First-principles data

Within EAM (force field), Zr$_4$PtCu (Cmmm) (remark: doubtful: it relaxed to a cell whose proportions differ from the given one's by over 8%) is found to have a Voigt–Reuss–Hill shear modulus of 32.25 GPa, a Young's modulus (Voigt–Reuss–Hill average) of 88.72 GPa, a ν$_H$ of 0.375, a speed of sound (longitudinal, polycrystalline) of 4.302 km/s, a polycrystalline transverse sound velocity of 1.921 km/s and a θ$_D$ from elastic constants of 238.8 K.
Fe2AlGa3 (C2) was studied in SevenNet-0 (machine-learned potential) (remark: doubtful: it relaxed to a cell whose proportions differ from the given one's by over 8%), where its Voigt–Reuss–Hill shear modulus equals 30.99 GPa, its Young's modulus (Voigt–Reuss–Hill average) equals 85.61 GPa, its largest normal-mode wavenumber at the simulation cell's Brillouin-zone center equals 306.5 cm-1, its FeAl$_2$–FeGa$_2$ mixing energy (Fddd endmembers as reference) equals -10.51 meV/atom, its ν$_H$ equals 0.381 and its speed of sound (longitudinal, polycrystalline) equals 4.698 km/s.
LiCo$_2$P$_2$ (I4/mmm) was studied in SevenNet-l3i5 (machine-learned potential), where its Voigt–Reuss–Hill shear modulus equals 55.74 GPa, its Young's modulus (Voigt–Reuss–Hill average) equals 146.1 GPa, its c$_{11}$ equals 185.8 GPa, its c$_{12}$ equals 80.35 GPa, its c$_{13}$ equals 90.23 GPa and its c$_{33}$ equals 288.4 GPa.
Within MACE-MPA-0+D3(BJ) (machine-learned potential), NaAgAl2S4 (I-4) is found to have a Voigt–Reuss–Hill shear modulus of 16.07 GPa, a Young's modulus (Voigt–Reuss–Hill average) of 43.90 GPa, a c$_{11}$ of 88.25 GPa, a c$_{12}$ of 47.97 GPa, a c$_{13}$ of 48.43 GPa and a c$_{33}$ of 51.70 GPa.
Within PET-OMAD-S (machine-learned potential), Ga$_5$Sb$_3$Se$_3$ (Pmm2) is found to have a Voigt–Reuss–Hill shear modulus of 17.93 GPa, a Young's modulus (Voigt–Reuss–Hill average) of 45.41 GPa, a ν$_H$ of 0.266, a speed of sound (longitudinal, polycrystalline) of 3.294 km/s, a polycrystalline transverse sound velocity of 1.859 km/s and a θ$_D$ from elastic constants of 203.6 K.
Within MACE-MPA-0 (machine-learned potential), YSbO$_3$ (R3m) is found to have a Voigt–Reuss–Hill shear modulus of 26.95 GPa, a Young's modulus (Voigt–Reuss–Hill average) of 71.81 GPa, a c$_{11}$ of 150.9 GPa, a c$_{12}$ of 85.55 GPa, a c$_{13}$ of 36.41 GPa and a c$_{33}$ of 80.53 GPa.
ordered Cd$_{0.8}$Zn$_{0.2}$S$_{0.4}$Se$_{0.6}$ (Imm2) was studied in Stillinger-Weber (force field), where its Voigt–Reuss–Hill shear modulus equals 34.82 GPa, its Young's modulus (Voigt–Reuss–Hill average) equals 87.65 GPa, its ν$_H$ equals 0.259, its speed of sound (longitudinal, polycrystalline) equals 4.484 km/s, its polycrystalline transverse sound velocity equals 2.558 km/s and its θ$_D$ from elastic constants equals 287.7 K.
Within rigid-ion Morse (force field), Ba$_2$SrO$_3$ (Cmcm) is found to have a Voigt–Reuss–Hill shear modulus of 29.27 GPa, a Young's modulus (Voigt–Reuss–Hill average) of 75.46 GPa, a largest normal-mode wavenumber at the simulation cell's Brillouin-zone center of 486.1 cm-1, a BaO–SrO mixing energy (P63/mmc endmembers as reference) of 14.65 meV/atom, a ν$_H$ of 0.289 and a speed of sound (longitudinal, polycrystalline) of 4.129 km/s.
KNaAg2Se2 (P-3m1) was studied in PBEsol, where its Voigt–Reuss–Hill shear modulus equals 15.89 GPa, its Young's modulus (Voigt–Reuss–Hill average) equals 41.19 GPa, its c$_{11}$ equals 91.78 GPa, its c$_{12}$ equals 49.52 GPa, its c$_{13}$ equals 19.17 GPa and its c$_{33}$ equals 25.10 GPa.
Within r2SCAN+D3(BJ), SnBrI$_3$ (P2$_1$) is found to have a Voigt–Reuss–Hill shear modulus of 2.79 GPa, a Young's modulus (Voigt–Reuss–Hill average) of 7.13 GPa and a ν$_H$ of 0.277.
Within MACE-MPA-0 (machine-learned potential), CrCoPd$_2$ (P4/mmm) is found to have a Voigt–Reuss–Hill shear modulus of 89.47 GPa, a Young's modulus (Voigt–Reuss–Hill average) of 227.0 GPa, a c$_{11}$ of 225.7 GPa, a c$_{12}$ of 104.1 GPa, a c$_{13}$ of 133.5 GPa and a c$_{33}$ of 310.5 GPa.
Experimentally, CaZrO3 (Pnma) has a Young's modulus of 180 GPa (ceramic). Within MACE-MPA-0 (machine-learned potential), CaZrO$_3$ (R$\bar{3}$) is found to have a Voigt–Reuss–Hill shear modulus of 51.34 GPa, a Young's modulus (Voigt–Reuss–Hill average) of 134.1 GPa, a c$_{11}$ of 212.3 GPa, a c$_{12}$ of 103.4 GPa, a c$_{13}$ of 64.63 GPa and a c$_{33}$ of 165.9 GPa.
Within PBEsol, ordered Mg$_{1.5}$Hg$_{0.5}$MnTe$_3$ (P3m1) (remark: not the ground state) is found to have a Voigt–Reuss–Hill shear modulus of 11.18 GPa, a Young's modulus (Voigt–Reuss–Hill average) of 30.65 GPa, a c$_{11}$ of 56.60 GPa, a c$_{12}$ of 34.66 GPa, a c$_{13}$ of 28.41 GPa and a c$_{33}$ of 59.74 GPa.
ordered In$_{0.5}$Ga$_{0.5}$Bi (Pmm2) was studied in PET-MAD-S 1.6 (machine-learned potential), where its Voigt–Reuss–Hill shear modulus equals 15.05 GPa, its Young's modulus (Voigt–Reuss–Hill average) equals 40.63 GPa, its ν$_H$ equals 0.350, its speed of sound (longitudinal, polycrystalline) equals 2.706 km/s, its polycrystalline transverse sound velocity equals 1.301 km/s and its θ$_D$ from elastic constants equals 143.2 K.
When BeO (P63mc) is measured, the Young's modulus is 386 GPa (298 K). When BeO (hexagonal, P63mc) is measured, the Poisson's ratio is 0.26 (ceramic, 99.5% pure). When BeO (wurtzite, P63mc) is measured, the shear modulus is 167 GPa. Within PET-OMAD-S (machine-learned potential), BeO (Pm$\bar{3}$n) is found to have a Voigt–Reuss–Hill shear modulus of 89.18 GPa, a Young's modulus (Voigt–Reuss–Hill average) of 227.8 GPa, a c$_{11}$ of 376.8 GPa, a c$_{12}$ of 66.92 GPa, a c$_{44}$ of 60.56 GPa and a ν$_H$ of 0.277.
Ti$_3$Ir (Fm$\bar{3}$m) was studied in HSE06, where its Voigt–Reuss–Hill shear modulus equals 42.18 GPa, its Young's modulus (Voigt–Reuss–Hill average) equals 117.8 GPa, its c$_{11}$ equals 226.1 GPa, its c$_{12}$ equals 172.3 GPa, its c$_{44}$ equals 56.99 GPa and its ν$_H$ equals 0.397.
Within PET-OMAD-S+D3(BJ) (machine-learned potential), SnGeSSe3 (Pm) is found to have a Voigt–Reuss–Hill shear modulus of 23.79 GPa, a Young's modulus (Voigt–Reuss–Hill average) of 61.15 GPa, a largest normal-mode wavenumber at the simulation cell's Brillouin-zone center of 311.1 cm-1 and a ν$_H$ of 0.285.
Within PET-OMat-S (machine-learned potential), Rb$_2$SrIn (P4/mmm) is found to have a Voigt–Reuss–Hill shear modulus of 4.13 GPa, a Young's modulus (Voigt–Reuss–Hill average) of 10.39 GPa, a c$_{11}$ of 11.49 GPa, a c$_{12}$ of 4.36 GPa, a c$_{13}$ of 5.72 GPa and a c$_{33}$ of 9.79 GPa.
SrCaMgN6C6O6 (R3) was studied in MACE-MPA-0 (machine-learned potential), where its Voigt–Reuss–Hill shear modulus equals 34.82 GPa, its Young's modulus (Voigt–Reuss–Hill average) equals 90.70 GPa, its largest normal-mode wavenumber at the simulation cell's Brillouin-zone center equals 1498 cm-1 and its ν$_H$ equals 0.302.
Within PBEsol, CsGaGeBrCl$_5$ (P1) is found to have a Voigt–Reuss–Hill shear modulus of 5.04 GPa, a Young's modulus (Voigt–Reuss–Hill average) of 13.60 GPa, a ν$_H$ of 0.348, a speed of sound (longitudinal, polycrystalline) of 2.670 km/s and a polycrystalline transverse sound velocity of 1.289 km/s.
SrMgTe$_2$ (R$\bar{3}$m) was studied in MACE-MPA-0 (machine-learned potential), where its Voigt–Reuss–Hill shear modulus equals 20.27 GPa, its Young's modulus (Voigt–Reuss–Hill average) equals 51.84 GPa, its c$_{11}$ equals 62.06 GPa, its c$_{12}$ equals 28.55 GPa, its c$_{13}$ equals 24.97 GPa and its c$_{33}$ equals 70.81 GPa.
Within PET-OMat-S (machine-learned potential), NiAgAl$_2$ (Fm$\bar{3}$m) is found to have a Voigt–Reuss–Hill shear modulus of 35.19 GPa, a Young's modulus (Voigt–Reuss–Hill average) of 96.68 GPa, a c$_{11}$ of 148.0 GPa, a c$_{12}$ of 117.5 GPa, a c$_{44}$ of 60.95 GPa and a ν$_H$ of 0.374.
Within PET-OMat-S (machine-learned potential), Hg7S3SeTe3 (R3m) is found to have a Voigt–Reuss–Hill shear modulus of 14.22 GPa, a Young's modulus (Voigt–Reuss–Hill average) of 38.04 GPa, a c$_{11}$ of 61.85 GPa, a c$_{12}$ of 27.28 GPa, a c$_{13}$ of 25.85 GPa and a c$_{33}$ of 68.63 GPa.
Ti$_4$ZrMo$_3$C$_4$ (R3m) was studied in PET-MAD-S 1.6 (machine-learned potential) (remark: doubtful: the cell is unstable against strain in DFT), where its Voigt–Reuss–Hill shear modulus equals 69.78 GPa, its Young's modulus (Voigt–Reuss–Hill average) equals 185.0 GPa, its c$_{11}$ equals 278.3 GPa, its c$_{12}$ equals 135.2 GPa, its c$_{13}$ equals 108.9 GPa and its c$_{33}$ equals 329.9 GPa.